Calculated properties

crystal & space group & case & experimental value & functional & remark & result \\
\hline
Bi2TeO6 & Cmce & -3% biaxial strain in the (100) plane & - & HSE06 & - & calculated smallest direct gap 2.944 eV \\
Ta$_8$N & P4$_2$/mnm, #136 & - & - & PBEsol & - & density of states within about 0.4 eV of the Fermi level 0.792 states/eV per atom; shear modulus (Hill average) 82.58 GPa; Young's modulus (Hill average) 221.2 GPa; elastic constant C11 355.3 GPa; elastic constant C12 150.8 GPa; elastic constant C13 182.2 GPa \\
TaPt$_6$Ge & P4/mmm, #123 & - & - & TM & - & volume 15.2 Å³ per atom \\
hexagonal WC & P-6m2 & +1.2% uniaxial strain along [1-100] & unstrained WC (P-6m2): band gap = 0 eV (a metal, no gap) & HSEsol & - & calculated band gap 0.00 eV \\
ZrPt6Al & P4/mmm & - & - & r2SCAN+SOC & - & volume 15.5 Å³ per atom \\
C2H6Hg2O6S2 & C2/c & at 4.5 GPa & - & rVV10 & without LO-TO splitting & highest zone-center phonon frequency 3118 cm⁻¹ \\
LaPt$_5$As & P4/mmm, #123 & - & - & LAK & doubtful: it includes the strain energy of another functional's geometry & formation energy -0.66 eV per atom \\
CrMo$_2$O$_8$ & P$\bar{3}$m1, #164 & - & - & r2SCAN+rVV10 & - & lattice constant a 5.570 Å; lattice constant c 5.784 Å; density 3.974 g/cm³; mean distance to the nearest neighbour 1.767 Å \\
B$_2$PAs & I$\bar{4}$2d, #122 & - & - & TASK & - & hole mass (harmonic mean over directions) 0.218 m_e \\
GaAlAs2 & P-4m2 & - & - & LDA & - & volume 22.3 Å³ per atom \\
TiMnIrRu & F$\bar{4}$3m, #216 & - & - & PBEsol+DMFT & - & largest lasting moment of a d shell in the paramagnet 3.690 μB; largest instantaneous moment of a d shell 3.840 μB \\
HfTiTl4Al6 & I-42m & - & - & PBEsol & - & volume 20.2 Å³ per atom \\
L12 TiAl3 & Pm-3m & +1.5% biaxial strain in the (001) plane & - & LDA & - & density of states within about 0.2 eV of the Fermi level 0.609 states/eV per atom; mean Fermi velocity 5.091 10⁵ m/s \\
Si & Pm$\bar{3}$n, #223 & - & Si (cubic, Fd-3m): density = 2.33 g/cm³ (298 K) & r²SCAN & - & density 3.271 g/cm³; mean distance to the nearest neighbour 2.497 Å; lattice constant a 4.850 Å; mean distance from the Si site to its first shell of neighbours 2.794 Å \\
ReCoGe & P$\bar{6}$2m, #189 & - & - & LDA & - & net magnetic moment 0.00 μB per atom \\
Hf2CrMn & Fm-3m & - & - & PBEsol & - & elastic constant C12 100.5 GPa; elastic constant C44 54.62 GPa; largest spin moment on one atom 1.842 μB; Poisson's ratio (Hill average) 0.318; longitudinal speed of sound in a polycrystal 4.420 km/s; transverse speed of sound in a polycrystal 2.282 km/s \\